Calculated properties

[r2SCAN+rVV10] KTmMgBr6 (P-31c): energy offset between the first and second valence bands = 0.00 eV
[DFT-r2SCAN] BaAg2Au2 (I4/mmm) (remark: metallic, and in good metals electrons carry most of the heat): bulk modulus divided by modulus of rigidity = 4.33, longitudinal acoustic velocity = 2.86 km s⁻¹, shear wave velocity = 1.20 km s⁻¹, average sound velocity = 1.36 km s⁻¹, Debye temp. = 140 K, minimum lattice thermal conductivity = 0.35 W/m·K
[r2SCAN+rVV10] C13H14Cl2N4OZn (P2/c): effective mass of holes at 15° to the bc-plane normal = 7.5 m0, hole mass along the b-axis = 17 m0, hole effective mass mh* at 15° from [001] = 25 m0
[r2SCAN+U] Ca2CeNbO6 (Pc): local magnetic moment on Ce = 0.94 μ_B